Calculated properties

YAg<sub>3</sub>Cl<sub>6</sub> [R-3] by r2SCAN → mass density 4.11 g/cc, decomposition energy (negative if stable) 11 meV per atom, E<sub>coh</sub> 3.48 eV/atom
AgSi<sub>26</sub>C<sub>27</sub> [F-43m] by r2SCAN → mass density 3.41 g/cc, decomposition energy (negative if stable) 114 meV per atom, E<sub>coh</sub> 6.28 eV/atom
Sr<sub>3</sub>Fe<sub>2</sub>O<sub>5</sub> [Immm] by r2SCAN+U → mass density 5.18 g/cc, decomposition energy (negative if stable) 15 meV per atom
L21 ScPd<sub>2</sub>Ga by r2SCAN → mass density 8.55 g/cc, decomposition energy (negative if stable) -12 meV per atom, E<sub>coh</sub> 4.64 eV/atom, total DOS at the Fermi energy 0.47 per eV per atom
Bi<sub>8</sub>Sb<sub>7</sub>PO<sub>32</sub> [P-1] by r2SCAN → mass density 8.32 g/cc, decomposition energy (negative if stable) 75 meV per atom, E<sub>coh</sub> 4.19 eV/atom
MgNi2Sb [Fm-3m] by PBEsol → mass density 7.73 g/cc, decomposition energy (negative if stable) 70 meV per atom, total DOS at the Fermi energy 0.41 per eV per atom
Ti<sub>24</sub>Mo<sub>8</sub>C<sub>24</sub>O [Pm], NSP calculation by r2SCAN → mass density 5.82 g/cc, E<sub>coh</sub> 6.86 eV/atom, total DOS at the Fermi energy 0.355 per eV per atom
arsenopyrite-type FeAsSe by r2SCAN → mass density 7.34 g/cc, decomposition energy (negative if stable) 48 meV per atom, E<sub>coh</sub> 3.59 eV/atom [observed: density 7.24 g/cm³ (arsenopyrite type, 298 K, X-ray density)]
Ag<sub>8</sub>Mg<sub>15</sub>Al<sub>8</sub>GeTe<sub>32</sub> [I-4] by r2SCAN → mass density 4.48 g/cc, decomposition energy (negative if stable) 18 meV per atom, E<sub>coh</sub> 3.10 eV/atom
Zn<sub>4</sub>Se<sub>3</sub>S [R3m] by r2SCAN+rVV10 → mass density 5.08 g/cc, decomposition energy (negative if stable) 9 meV per atom, E<sub>coh</sub> 3.08 eV/atom
quartz (silicon(IV) oxide) [P3<sub>2</sub>21] by r2SCAN → mass density 2.63 g/cc, E<sub>coh</sub> 6.47 eV/atom [observed: density 2.65 g/cm³ (β-quartz (low-temperature form, trigonal), 293 K), cohesive energy 434 kcal/mol (quartz)]
Mg<sub>2</sub>InPN<sub>4</sub> [Pmn2<sub>1</sub>] by r2SCAN → mass density 4.37 g/cc, decomposition energy (negative if stable) 8 meV per atom, E<sub>coh</sub> 4.41 eV/atom
CdAlSbSe [I2<sub>1</sub>2<sub>1</sub>2<sub>1</sub>] by r2SCAN → mass density 4.87 g/cc, decomposition energy (negative if stable) 41 meV per atom, E<sub>coh</sub> 2.94 eV/atom
HgBiSb [P3m1] by r2SCAN+rVV10 → mass density 9.70 g/cc, decomposition energy (negative if stable) 59 meV per atom, E<sub>coh</sub> 1.98 eV/atom, total DOS at the Fermi energy 0.31 per eV per atom
Cs<sub>2</sub>Zn<sub>3</sub>S<sub>4</sub> [Ibam] by r2SCAN+rVV10 → mass density 4.34 g/cc, decomposition energy (negative if stable) -40 meV per atom, E<sub>coh</sub> 3.29 eV/atom [observed: density 4.22 g/cm³ (Cs2Mn3S4 type, directly measured density)]
CuCdIn4 [P4/mcc] by r2SCAN → mass density 7.92 g/cc, E<sub>coh</sub> 2.43 eV/atom, total DOS at the Fermi energy 0.38 per eV per atom